r2SCAN+rVV10//rev-vdW-DF2 gives the reaction Ni(EtCp)2(g) + 5/3 (CH3)2NNH2(g) → Ni(s) + 7 C2H4(g) + 10/3 HCN(g) (remark: this method missed its lab check, putting depositions too far uphill) a ΔE_elec of reaction of 7.39 eV, a ΔG at 200 °C with each gas at 1 bar of 0.66 eV, a ΔG at 300 °C with each gas at 1 bar of -0.59 eV and a ΔG at 400 °C with each gas at 1 bar of -1.82 eV.
HSE06-D3(BJ)//r2SCAN+rVV10 gives the reaction O-GaCl2* + H2O → O-GaCl(OH)* + HCl (co-reactant's ligand exchange; following O-H* + GaCl3 → O-GaCl2* + HCl; the grafted Ga is bonded to one O and one OH of the surface) on α-cristobalite SiO2(101) with 4.9 single silanols per nm² (1.63 nm² cell) a calculated E_LUMO − E_HOMO of the thin slab before the step (surface states counted) of 7.23 eV, an ε_HOMO of the starting slab relative to the vacuum level of -9.18 eV, a vacuum-aligned lowest empty level of the slab before the surface reaction of -1.95 eV, a calculated E_gap (thin slab, incl. surface states, TS) of 5.79 eV, a calculated E_gap (thin slab, incl. surface states, after reaction, any gas product removed) of 7.21 eV and a highest occupied orbital energy E_HOMO of the reacted slab (vacuum level at zero, any gaseous product desorbed) of -8.88 eV.
r2SCAN gives hydrogen interstitial defect in amorphous In-Ga-Mg oxide of metal composition In:Ga:Mg = 1:1:1 (q = +1, hydroxyl, d(O–Mg) = 2.10, 2.34 Å, d(O–In) = 2.12 Å, d(H···O) = 1.89 Å to the next O) (remark: a learned potential made the glass; this method's wavenumbers just missed their lab check) an O-H stretching vibration wavenumber without anharmonic correction of 3410 cm-1, a d(O–H) of 0.982 Å and a QTAIM charge of H of 0.59 e.
r2SCAN on HSE06 geometries predicts that a complex of substitutional Mg on the Ga site and substitutional Fe on the Ga site in β-Ga2O3 [C2/m] (charge 0, spin 2, on the Ga site with 6 O at a mean 2.00 Å and the Ga site with 6 O at a mean 2.00 Å, about C1 symmetry, nucleus: Ga with 4 O at 1.82 to 1.88 Å, 3.33 Å from the atom with the most spin) has a CQ(⁶⁹Ga) of 17.7 MHz and a Voronoi spin population of the atom of 0.007 electrons.
r2SCAN+rVV10 on rev-vdW-DF2 geometries predicts that an ordered monolayer of the thiol C11H22S (R-SH → RS* + ½ H2, R = undec-10-enyl) on bare Rh(111) (4.6 molecules per nm², 2 per cell) (remark: this kind of calculation missed its lab check; such changes were mostly too negative) has a WF shift vs. uncoated substrate of -1.35 eV.
HSE06 gives Y on Hf's site next to Zr on Hf's site in HfO2 [Pca21] (charge 0, spin 1/2, about C1 symmetry, nucleus: Hf with 7 O at 2.08 to 2.21 Å, 2.13 Å from the atom with the most spin) (remark: the electron may be partly the host's own) a Voronoi spin population of the atom of -0.008 electrons, a site-projected net spin of p character (PAW sphere) of -0.001 electrons and an atomic d spin population ρd (PAW sphere) of -0.008 electrons.
ωB97X-D3(BJ) predicts that the gas-phase reaction MoF6 + Si(NH2)4 → Mo(NHSi(NH2)3)F5 + HF (second reactant: a molecular model of an amino group; surface modeled: silicon nitride) (remark: the new group bends back onto the metal, which a surface may not allow) has a distance between the newly bonded Mo and N atoms in the first product of 1.94 Å, a Mayer bond order of the first product's new molybdenum–nitrogen bond of 1.14 and a Hirshfeld atomic charge of molybdenum in product 1 of 1.02 e.
PBEsol on r2SCAN geometries predicts that the recoil ejection of O from the surface of adsorbate-free monoclinic ZrO2(001) surface after reconstruction (O recoil perpendicular to and away from the surface, outermost site, 2 O–Zr surface bonds, cell area 1.07 nm², 0 K) (remark: not checked against measurements) has an E_removal (neutral O to infinite separation, unrelaxed) of 9.79 eV.
r2SCAN+rVV10 predicts that the ligand transfer F* + AlF(CH3)2 → CH3* + AlF2(CH3), which hands CH3 to a top Li atom (originally bonded to 5 F) on (100) surface of LiF (1.18 nm^2 surface supercell) (remark: this method missed its lab check on barriers; no saddle was found) has an activation barrier relative to the adsorbed state of 3.23 eV.
r2SCAN+rVV10 on rescaled r2SCAN geometries gives Br trapped at a vacancy of N in tungsten nitride (WN) [Pm-3m] (4 W and 8 N around Br, counting N vacancy formation relative to pure N, Br supplied by HBr with loss of H2) (remark: not checked against measurements; the small cell strains the trapped impurity, raising its energy) a dissolution energy neglecting zero-point vibrations of 5.92 eV and an energy of dissolution (r2SCAN ZPVE included) of 5.94 eV.
HSE06 predicts that N on the O site near the interface of SiO2 on Si3N4 (at a depth of 1.4 Å in amorphous SiO2 from interface 2, 2-fold coordinated by Si) (remark: one site in one model) has a total spin magnetisation in charge state 0 of 1 μB, a shortest interatomic distance from the N atom to a bonded neighbour, Si, charge state 0 of 1.714 Å, an IAO charge of the N atom, charge state 0 of -0.78 e and a largest atomic Hirshfeld spin population, on N, charge state 0 of 0.71 μB.
r2SCAN gives dissolved Os in Nb2N [P-31m] (rich limits set by the pure elements or spontaneous vacancies, ignoring other compounds) (remark: this method missed its lab check) a Q (V_Nb mechanism, equilibrium, Nb-rich, from the most stable site) of 5.46 eV and an activation energy for Nb-vacancy-mediated diffusion at equilibrium under N-rich conditions, referenced to the most stable site of 3.88 eV.
harmonic transition-state theory on RPBE//rev-vdW-DF2 predicts that CH2CCH(ads) → CH2C(ads) + CH(ads) on Ni2Al3(10-11) with Al termination (remark: a much lower path may exist) has a decadic logarithm of the forward rate coefficient in s⁻¹ at 200 °C of -7.7, a decadic logarithm of the forward rate coefficient in s⁻¹ at 300 °C of -4.0, a decadic logarithm of the forward rate coefficient in s⁻¹ at 400 °C of -1.5 and a lg(k_rev/s⁻¹) at 300 °C, site-normalised, unit coverages of -11.4.
r2SCAN+rVV10//rev-vdW-DF2 gives the surface reaction CH3OH(a) → CH3O(a) + H(a) on the Si termination of HfSi(210) (unit cell axes b < c < a) (remark: not checked against measurements) a surface reaction energy ΔE, each adsorbate in its own cell of -0.55 eV.
r2SCAN with a full core hole gives an O atom (neighbours In at 2.06 Å (which has 5 O), In at 2.15 Å (6 O), In at 2.20 Å (6 O), In at 2.36 Å (6 O)) in a-In-Ga-O (cation ratio In:Ga = 2:1) (pristine structure from quench run 3, 1 eV line broadening, absolute energy scale set by the measured peak of ZnO) (remark: such values missed their lab check; a learned potential made the glass) an oxygen K-edge XAS onset (0.25 Mb cross-section threshold) of 531.34 eV, an O K-edge XAS intensity-weighted average energy (IWAE, 528–548 eV) of 538.20 eV, an energy position of peak 1 of 3 in the O K-edge X-ray absorption near-edge structure of 533.1 eV, an O K-edge photoabsorption peak location (no. 2 of 3) of 535.5 eV and an O K-edge absorption peak energy (3rd of 3 peaks) of 539.0 eV.
optB86b-vdW on r2SCAN geometries gives In migration by the vacancy mechanism in NiSi2 [Fm-3m] (on Si's site, paired with a vacancy of Si) (remark: not checked against measurements; an upper bound; activation energies built on it missed their lab check) a migration barrier in all three dimensions of 1.17 eV and a peak energy of the highest impurity–vacancy exchange step, measured from the most strongly bound impurity–vacancy pair of 0.43 eV.
RPBE predicts that W substituting for Al at the coincidence interface of NiAl(110) with O-terminated α-quartz SiO2(0001) (one solute atom per 1.74 nm², matched at 15:8 surface cells, rotated by 30°, SiO2 strained by 2.9% and 0.8%) (remark: the same calculation in r2SCAN missed its lab check; an idealized interface, with no sites tried inside the SiO2; the partner has distorted; the conductor would break within itself first; the fracture surfaces are metastable; the bare oxygen-rich face may have a lower form) has a free-surface minus interface segregation energy per solute atom (Rice-Wang, negative = embrittling), with the solute on the NiAl fracture surface of 0.22 eV.
PBEsol on HSE06 geometries predicts that a complex of a P vacancy and substitutional Mg on the Ga site in zinc blende GaP [F-43m] (charge -3, spin 1/2, about Cs symmetry, nucleus: Mg with 3 P at 2.59 to 2.64 Å and 3 Ga at 2.80 to 2.95 Å, part of the defect, 2.94 Å from the atom with the most spin) (remark: the isotropic part lacks core polarization) has an A_iso(²⁵Mg) of -0.17 MHz and a ²⁵Mg axial hyperfine parameter b (A∥ = a + 2b) of -0.56 MHz.
optB88-vdW//rev-vdW-DF2 predicts that the reaction cyclo[CH(SiCl2)CHCHCHCH]* → (Cp)* + SiCl2* on Mo/Si-terminated tetragonal MoSi2(110) (remark: not checked against measurements) has a surface reaction energy ΔE, each adsorbate in its own cell of 0.58 eV.
DD-RSH-CAM gives interstitial Mo in Al8SbAs7 [F-43m] (an ordered alloy) (remark: a lower state may be missing; less sure for a partly filled d or f shell; this method missed its lab check) a charge-state transition level (2+/+) referenced to the VBM of 0.34 eV, a charge-state transition level (2+/+) under the CBM of 1.44 eV, a charge-state transition level (+/0) referenced to the VBM of 1.02 eV and a charge-state transition level (+/0) under the CBM of 0.76 eV.
r2SCAN predicts that near-interfacial V_O in an amorphous La2O3/SiO2 bilayer, both layers amorphous (a-La2O3 side, 0.5 Å from interface 1, local coordination 2 La + 1 Si) (remark: one site in one model; the glass itself may hold the carrier; a nearby site is lower; a lower state of another sort isn't counted; not converged with the cell's size; a lower structure may be missing; the same calculation in HSE06 missed its lab check) has an Et − Ev (+2/+1), a-La2O3 of 0.39 eV.
ωB97M-V//ωB97X-D3(BJ) gives the reactant complex of the gas-phase protolysis PtF6 + (CH3)2NNH2 → Pt(CH3N(CH3)NH)F5 + HF (triplet) (remark: not checked against measurements; strong spin-orbit coupling is left out) a H − H(separated reactants) at 298 K of -373.5 kJ/mol.
HSE06 gives substitutional Mo on the Mg site in ordered Mg0.25Zn0.75Se [P-43m] (atomically ordered alloy) (remark: a charge may not be stable) a lowest value of q among the stable charge states of -1 e.
transition-state theory on HSE06-D3(BJ)//r2SCAN+rVV10 gives the reaction GaCl(g) + H* → GaHCl* (insertion in a surface bond) at a surface Al atom on H-covered AlN(0001) (H on three top atoms in four, 1.00 nm² cell) (remark: not checked against measurements; a lower path may exist; other bonds change too) a decadic logarithm of the rate per available site in 1/s, from the gas phase over the barrier, at 1 Torr and 1100 °C of 2.1, a decadic logarithm of the rate per available site in 1/s, from the gas phase over the barrier, at 1 Torr and 1350 °C of 2.1 and a decadic logarithm of the rate per available site in 1/s, from the gas phase over the barrier, at 1 Torr and 1600 °C of 2.1.
LAK on r2SCAN geometries gives an O atom (bonded to 1 In and 3 Zn; 3.16 Å from the defect) at interstitial H (charge +1; as a hydroxyl; nearest metals Ga at 2.3 Å, Zn at 2.4 Å, Zn at 2.5 Å, Zn at 2.5 Å and Ga at 2.9 Å) in InGaZnO4 in a low-density amorphous state at 5.53 g/cm³ (remark: such values missed their lab check; a learned potential made the glass) a ¹⁷O C_Q of 2.96 MHz.
LDA on r2SCAN+rVV10 geometries gives a vacuum-separated ZrO2 (001) slab containing 6 cation planes and constructed from the non-centrosymmetric orthorhombic structure (space group Pca2_1) (polar axis ∥ c, per 1×2 cell of 53 Å²: 2 OH⁻ on the positive face, 2 H⁺ on the negative face, 1 Zn-for-Zr substitutions, 1 O vacancy, with Zn in the surface cation layer at the positive end of the polarization) (remark: not checked against measurements; the doped film is only metastable; sensitive to the arrangement of H) a dopant-induced shift in the vacuum-level step ΔE_vac (P+ surface minus P− surface) of 0.64 eV.
HSE06 gives Fe on Si's site near the interface of pseudomorphic Si0.75Ge0.25 on Si(001) (2.1 Å into the Si0.75Ge0.25 from interface 1, at a site bonded to 4 Si) (remark: one site in one model) a total spin magnetisation in charge state -1 of 5 μB, a shortest interatomic distance from the Fe atom to a bonded neighbour, Si, charge state -1 of 2.388 Å, an IAO charge of the Fe atom, charge state -1 of 1.03 e and a largest atomic Hirshfeld spin population, on Fe, charge state -1 of 3.71 μB.
one-shot HSE06 on r2SCAN+rVV10 orbitals and geometries gives a vacuum-separated Hf0.5Zr0.5O2 (001) slab containing 6 cation planes and constructed from the non-centrosymmetric orthorhombic structure (space group Pca2_1) (c-axis polar, Hf and Zr planes alternating, (1×2) cell, 2 OH⁻ adsorbed at the positive polar face and 2 H⁺ at the negative polar face, 2 Nd substituted for Hf and 1 O vacancy in each 53 Å² cell, dopants in the first cation layer of the negative polar face) (remark: not checked against measurements) an energy of solution of Nd from hexagonal Nd2O3, releasing monoclinic HfO2 of -0.624 eV per Nd.
LAK on r2SCAN geometries predicts that an O atom (bonded to 1 In and 2 Zn at 1.88 to 2.04 Å) in amorphous In-Ga-Zn oxide (In:Ga:Zn = 2:1:3) (defect-free, quenched sample 5) (remark: such values missed their lab check; a learned potential made the glass) has a ¹⁷O C_Q of 4.34 MHz.
r2SCAN predicts that a regular Si–Si bond with an extra O near the interface of SiO2 on Si0.25Ge0.75(001) at its own relaxed lattice constant (depth in Si0.25Ge0.75 = 0.7 Å, relative to interface 2) (remark: one site in one model; shallow levels aren't counted) has a q (E_VBM ≤ EF ≤ E_CBM, Si0.25Ge0.75) of 0.00 e.
r2SCAN gives an O atom (bonded to 3 Ga; 3.97 Å from the defect) at an O vacancy with two H 4.2 and 7.2 Å away (charge +2; as one H on metal and a hydroxyl; the missing O was bonded to 3 Ga; the metals nearest to the vacant site are Ga at 1.9 Å, Ga at 2.2 Å, Ga at 2.3 Å, Ga at 3.0 Å and Ga at 3.0 Å) in amorphous In-Ga oxide (In:Ga = 1:5) (remark: such values missed their lab check; a learned potential made the glass) a ¹⁷O C_Q of 3.22 MHz and an electric field gradient asymmetry parameter of 0.53.
HSE06 ΔSCF predicts that a Si atom (bonded to 4 O at 1.61 to 1.64 Å; 3.5 Å from the defect's centre; 2.4 Å into the amorphous SiO2 from the interface) at interstitial H (charge +1; 2.0 Å into the amorphous SiO2 from the interface) in a stack of amorphous ZrO2 on amorphous SiO2 (remark: atoms' shifts narrowly missed their lab check; one small model of the interface; the frozen core made Si's shifts 12% too large in test molecules) has a Si 2p CLS vs. mean BE inside defect-free a-SiO2 of 0.01 eV.